Computed values

PBEsol on HSE06 geometries predicts that the Mg–O complex (Mg_Si–O_C) in 4H-SiC (P63mc) (4H polytype, charge -1, spin 1/2, on the hexagonal site of C and the quasi-cubic site of Si, about Cs symmetry, nucleus: Si with 4 C at 1.89 to 1.90 Å, 2.7 Å from the atom with the most spin) (remark: the isotropic part lacks core polarization) has an isotropic ²⁹Si hyperfine coupling a of -38.3 MHz and an axial ²⁹Si hyperfine coupling b (A∥ = a + 2b) of -1.47 MHz.
PBEsol on HSE06 geometries predicts that the Mg–Li complex (Mg_Si–Li_i) in quartz (SiO2) (P3221) (charge 0, spin 1/2, about C1 symmetry, nucleus: Si with 4 O at 1.60 to 1.63 Å, 3.32 Å from the atom with the most spin) (remark: the isotropic part lacks core polarization) has an isotropic ²⁹Si hyperfine coupling a of 0.98 MHz and an axial ²⁹Si hyperfine coupling b (A∥ = a + 2b) of -0.35 MHz.
HSE06 predicts that the Au–Na complex (Au_Si–Na_i) in diamond cubic Si (charge +1, spin 1/2, about Cs symmetry, nucleus: Si with 3 Si at 2.33 to 2.36 Å and 1 Au at 2.42 Å, with the most spin, mean of 2 alike) (remark: the ground state is unsure; the isotropic part lacks core polarization) has an isotropic ²⁹Si hyperfine coupling a of -57.7 MHz and an axial ²⁹Si hyperfine coupling b (A∥ = a + 2b) of -23.6 MHz.